Computed values

| compound | symmetry | system | lab value | functional | remark | result |
|---|---|---|---|---|---|---|
| molybdenum tin silicide MoSnSi | P3<sub>2</sub>12 | - | - | PBE+D2 | doubtful: it includes the strain energy of another functional's geometry | E<sub>form</sub> -0.04 eV atom⁻¹ |
| cubic BaTiO<sub>3</sub> | Pm-3m | uniaxially strained by +1.5% along [001] | unstrained BaTiO3 (P4mm): electron mass 6.5 m_e | PBEsol | - | effective mass of electrons 0.57 m0 |
| titanium oxide TiO<sub>2</sub> | P3<sub>2</sub>21 | (0001) biaxial strain, ε = +0.8% | - | Buckingham (force field) | - | lowest ω<sub>opt</sub>(Γ) (< 0 if imaginary) 58.32 1/cm |
| tantalum tungsten nitride TaWN<sub>2</sub> | Cm | (001) biaxial strain, ε = +0.8% | - | MACE-MPA-0 (machine-learned potential) | - | elastic strain energy 1.304 meV atom⁻¹; average in-plane stress (tensile positive) 2.160 GPa |
| SnGe<sub>3</sub>Se<sub>4</sub> | C2/m | (001) biaxial strain, ε = +1% | - | r2SCAN | - | elastic strain energy 1.394 meV atom⁻¹; average in-plane stress (tensile positive) 1.025 GPa |
| InAlP2 | P-4m2 | -0.8% biaxial strain in the (001) plane | - | PBE | - | (001) out-of-plane strain 0.828 % |
| iron nickel oxide Fe<sub>3</sub>NiO<sub>6</sub> | Pc | - | - | r2SCAN | - | total magnetic moment per atom 0.00 μ_B/atom |
| tin carbide SnC<sub>3</sub> | P-4m2 | uniaxially strained by +1.6% along [001] | - | PBE | - | lattice parameter along the a axis 2.970 Å; lattice parameter c 4.740 Å; density ρ 6.145 g cm⁻³; mean nearest-neighbour distance 1.812 Å; d<sub>min</sub>(Sn–first shell) 2.134 Å; maximum first-shell Sn–neighbour separation r<sub>max</sub> 2.134 Å |